{"compound": "NbP2", "space_group": "C2/m", "system": "+1% biaxial strain in the (001) plane", "method": "HSEsol", "energy relative to the unstrained cell [meV/atom]": 3.722, "mean in-plane stress, positive in tension [GPa]": 3.873}
{"compound": "BaSrCu2S2F2", "space_group": "#99", "system": "+2.4% shear strain between [110] and [001]", "method": "HSE06", "calculated band gap [eV]": 2.90}
{"compound": "SrMg2Ti2O7", "space_group": "#44", "system": "at 8 GPa", "method": "GW (G0W0@PBE)", "calculated smallest direct gap [eV]": 4.644}
{"compound": "AgZnAlS3", "space_group": "#8", "method": "rev-vdW-DF2", "electron effective mass [m_e]": 0.19}
{"compound": "PH2F3", "space_group": "#63", "system": "at 1 GPa", "method": "rVV10", "remark": "without LO-TO splitting", "highest zone-center phonon [cm-1]": 2589}
{"compound": "HfGaSb", "space_group": "#129", "method": "HSE06", "volume [Å³/atom]": 21.2}
{"compound": "GaAl4P5", "space_group": "I-4m2", "method": "TASK", "hole mass (harmonic mean over directions) [m_e]": 0.367}
{"compound": "ZrNbSe4", "space_group": "#119", "method": "PBEsol", "resistivity at 300 K [μΩ cm]": 165.3}
{"compound": "PbLaS2F", "space_group": "P4/nmm", "method": "HISS+SOC", "calculated band gap [eV]": 0.85}
{"compound": "In6PAs5", "space_group": "#21", "method": "r2SCAN+D3(BJ)-ATM", "formation energy [eV/atom]": -0.37}
{"compound": "AgCuTl2S4", "space_group": "I-42m", "method": "PBEsol", "shear modulus (Hill average) [GPa]": 17.94, "Young's modulus (Hill average) [GPa]": 49.08, "elastic constant C11 [GPa]": 77.18, "elastic constant C12 [GPa]": 56.09, "elastic constant C13 [GPa]": 55.12, "elastic constant C33 [GPa]": 72.49}
{"compound": "wolframite InTaO4", "space_group": "#13", "system": "+1% uniaxial strain along [010]", "method": "HSE06+BSE", "binding energy of the lowest direct exciton [eV]": 0.529, "energy of the lowest bright exciton [eV]": 5.024, "refractive index at 589 nm with excitons": 2.233}